Calculated properties

We ran HSE06@PBE on a (112̄0) slab of rhombohedral Li₂NbBiO₆ in R3̄ (7.8 Å film) and found that its calculated Eg is 2.6 eV.